First-principles data

Task: estimate the r²SCAN+rVV10 result for ordered PbTe₀.₈S₀.₂ (R-3m).
Answer: hole mass (in the ab plane) 0.13 m_e and hole mass (along c) 0.44 m_e

Q: What does r²SCAN+rVV10 give for In₂HfF₆ (C2/m)?
A: The hydrostatic bulk modulus is 17.0 GPa.

Q: What does r2SCAN meta-GGA give for BaNiGa₂ (R-3m)?
A: The formation energy is -0.42 eV per atom.

Q: What does r2SCAN meta-GGA give for Nb₂NiZn (P4/mmm)?
A: The states at the Fermi level per eV per atom of its element (Nb 4d) is 1.11, the states at the Fermi level per eV per atom of its element (Ni 3d) is 0.80 and the states at the Fermi level per eV per atom of its element (Zn 3d) is 0.024.

Task: estimate the r2SCAN meta-GGA result for Li₂Pt₃B (P4₃32).
Answer: mean Bader basin volume (Li) 3.3 Å³, mean Bader basin volume (Pt) 21.8 Å³ and mean Bader basin volume (B) 6.2 Å³

Q: What does r2SCAN meta-GGA give for TiVMoIr (F-43m)?
A: The absorption of a small sphere in water (400 to 700 nm) is 8.0 μm²/μm³ and the absorption of a small sphere in water (700 to 1350 nm) is 1.9 μm²/μm³.

Task: estimate the r²SCAN+rVV10 result for C24H16Br4Cu2FeN8 (P-1).
Answer: field gradient Vzz (Cu) 16.0 ×10²¹ V/m², field gradient's asymmetry (Cu) 0.31, quadrupole coupling size (Cu) 85.2 MHz, highest NQR line (Cu) 43.3 MHz, field gradient Vzz (Fe) 3.91 ×10²¹ V/m² and field gradient's asymmetry (Fe) 0.54

Task: estimate the r2SCAN meta-GGA result for LiAgRuCl6 (P-31c).
Answer: largest spin moment within a sphere 1.27 μB

Q: What does r2SCAN meta-GGA give for NbRh₆In₅ (Cmmm)?
A: The mean Bader basin volume (Nb) is 12.9 Å³, the mean Bader basin volume (Rh) is 18.0 Å³ and the mean Bader basin volume (In) is 15.2 Å³.

Q: What does r2SCAN meta-GGA give for Y₂Al₃Ge (Pmm2) (remark: metallic, and in good metals electrons carry most of the heat)?
A: The bulk over shear modulus is 1.44, the longitudinal sound speed is 5.79 km/s, the transverse sound speed is 3.48 km/s, the mean sound speed is 3.84 km/s, the Debye temperature is 412 K and the minimum lattice thermal conductivity is 0.92 W/(m K).

Q: What does HSE06 hybrid DFT give for Ce₃UO₈ (R-3m)?
A: The calculated band gap is 0.00 eV.

Task: estimate the r2SCAN meta-GGA result for LiAg₂ZnCl₆ (P1).
Answer: states at the Fermi level per eV per atom of its element (Ag 4d) 0.63, states at the Fermi level per eV per atom of its element (Zn 3d) 0.007 and states at the Fermi level per eV per atom of its element (Cl 3p) 0.30